amorphous In-Ga-Zn oxide (In:Ga:Zn = 1:1:2), metal atom (of those within 4 Å) whose 1s level changes most at an O vacancy (charge +2) / r²SCAN ΔSCF (remark: not checked against measurements; a learned potential made the glass; most sites include a lasting rearrangement of the glass) / scatter (1σ) of the core-level In 3d binding-energy shift (over 6 sites where that is In) 0.39 eV
a-In-Zn-O (cation ratio In:Zn = 1:1), metal atom (of those within 4 Å) whose 1s level changes most at an O vacancy (charge +2) / LAK ΔSCF on r²SCAN geometries (remark: not checked against measurements; a learned potential made the glass; some sites aren't minima in HSE06; some sites include a lasting rearrangement of the glass) / scatter (1σ) of the core-level In 3d binding-energy shift (over 7 sites where that is In) 0.28 eV
amorphous InGaZnO_x (In/Ga/Zn molar ratio 4/2/3), nearest metal to an H on metal at an O vacancy holding two H (charge +2) / r²SCAN ΔSCF (remark: not checked against measurements; a learned potential made the glass) / scatter (1σ) of the core-level In 3d binding-energy shift (over 4 sites where that is In) 0.24 eV
amorphous InGaZnO_x (In/Ga/Zn molar ratio 10/1/1), nearest metal to an H on metal at an O vacancy holding one H (charge +1) / HSE06 ΔSCF on r²SCAN geometries (remark: not checked against measurements; a learned potential made the glass) / scatter (1σ) of the core-level In 3d binding-energy shift (over 11 sites where that is In) 0.19 eV